Computed values

vacancy-ordered double perovskite Rb2SnCl6 in Fm-3m, neutral Cl-on-Sn antisite, 36-atom cell, from the pure elements by revPBE (remark: doubtful: it includes the strain energy of another functional's geometry) → defect formation energy 7.5 eV